## Al8P7As [R3m]
GGA-PBEsol results
C$_{13}$: 45.92 GPa
C$_{33}$: 162.9 GPa
C$_{44}$: 39.55 GPa
Poisson's ratio (Voigt–Reuss–Hill average): 0.275
empirical Vickers hardness estimate: 6.777 GPa
longitudinal wave velocity of the polycrystalline aggregate: 7.551 km s⁻¹

## Cl4 Cu2 Zn1 [I-42m, no. 121]
r²SCAN results
C$_{13}$: 23.48 GPa
C$_{33}$: 37.33 GPa
C$_{44}$: 15.64 GPa
Poisson's ratio (Voigt–Reuss–Hill average): 0.330
longitudinal wave velocity of the polycrystalline aggregate: 3.253 km s⁻¹
S-wave velocity of the polycrystalline material: 1.637 km s⁻¹

## CsCuTe [P63/mmc]
GGA-PBEsol results
C$_{13}$: 12.37 GPa
C$_{33}$: 46.90 GPa
C$_{44}$: 14.15 GPa
Poisson's ratio (Voigt–Reuss–Hill average): 0.263
longitudinal wave velocity of the polycrystalline aggregate: 3.194 km s⁻¹
S-wave velocity of the polycrystalline material: 1.812 km s⁻¹

## Ag2 Mg1 S4 Sn1 [I-42m, no. 121]
GGA-PBEsol results
C$_{13}$: 54.34 GPa
C$_{33}$: 74.73 GPa
C$_{44}$: 21.49 GPa
Poisson's ratio (Voigt–Reuss–Hill average): 0.386
longitudinal wave velocity of the polycrystalline aggregate: 4.307 km s⁻¹
S-wave velocity of the polycrystalline material: 1.857 km s⁻¹

## Sc2Y [I4/mmm]
r²SCAN results
C$_{13}$: 45.43 GPa
C$_{33}$: 48.27 GPa
C$_{44}$: 29.37 GPa
Poisson's ratio (Voigt–Reuss–Hill average): 0.382
longitudinal wave velocity of the polycrystalline aggregate: 4.147 km s⁻¹
S-wave velocity of the polycrystalline material: 1.812 km s⁻¹

## ordered Mg$_{0.4}$Zn$_{0.6}$Se [I-4m2, no. 119]
WC results
C$_{13}$: 54.96 GPa
C$_{33}$: 76.76 GPa
C$_{44}$: 24.63 GPa
Poisson's ratio (Voigt–Reuss–Hill average): 0.362
longitudinal wave velocity of the polycrystalline aggregate: 4.456 km s⁻¹
S-wave velocity of the polycrystalline material: 2.075 km s⁻¹

## Ga1 Mo1 Ti2 [P4/mmm, no. 123]
GGA-PBEsol results
C$_{13}$: 105.9 GPa
C$_{33}$: 231.8 GPa
C$_{44}$: 54.48 GPa
Poisson's ratio (Voigt–Reuss–Hill average): 0.323
longitudinal wave velocity of the polycrystalline aggregate: 5.790 km s⁻¹
S-wave velocity of the polycrystalline material: 2.961 km s⁻¹

## Ni3 Sr1 [R-3m, no. 166]
GGA-PBEsol results
C$_{13}$: 19.34 GPa
C$_{33}$: 135.5 GPa
C$_{44}$: 14.36 GPa
Poisson's ratio (Voigt–Reuss–Hill average): 0.297